Simulation summary

transition-state theory on r2SCAN+rVV10 predicts that the reaction O-SiH2(NEt2)* + NH2 → O-SiH2(NEtCHMe)* + NH3 (hydrogen abstraction by a radical; following O-H* + SiH2(NEt2)2 → O-SiH2(NEt2)* + HNEt2; the grafted Si is bonded to one O of the surface) on α-cristobalite SiO2(101) with a single-silanol density of 4.9 nm⁻² (1.63 nm² supercell) (remark: not checked against measurements; depends by tenths of an eV on whether the radical is hydrogen-bonded; depends on whether the radical takes a hydrogen bond) has a log10 of the rate constant of crossing the barrier in s⁻¹ (from the adsorbed state, 300 °C) of 11.4 and a log10 of the rate constant of crossing the barrier in s⁻¹ (from the adsorbed state, 400 °C) of 11.7.